PBEsol on HSE06 geometries predicts that carbon at an interstitial site (Cᵢ) in silicon (charge -1, spin 1/2, about Cs symmetry, nucleus: Si with 1 C at 1.76 Å and 2 Si at 2.28 Å, with the most spin) has a spin-up minus spin-down electron count in the atom's Voronoi cell of 0.268 electrons.